Computed values

Q: What does r2SCAN+D3(BJ) give for a neutral Bi vacancy in Sr2Bi2O5 (P21/c) (36-atom cell, from the pure elements) (remark: doubtful: it includes the strain energy of another functional's geometry)?
A: The defect formation energy is 5.45 eV.

Q: What does PBEsol give for a neutral vacant selenium site in CsHSe (R3m) (36-atom supercell, referenced to the pure elements)?
A: The defect formation energy is 2.06 eV.

Task: estimate the r2SCAN result for a neutral vacant palladium site (site 4 of 4) in Pd$_{13}$Tl$_9$ (P-3m1) (Tl-rich limit, 44-atom supercell).
Answer: defect formation energy 0.00 eV

Task: estimate the r2SCAN+SOC result for a neutral vacant copper site (5-fold site) in Sr$_2$AgCu$_3$P$_4$ (P-4m2) (30-atom supercell, referenced to the pure elements) (remark: doubtful: it includes the strain energy of another functional's geometry).
Answer: defect formation energy 1.06 eV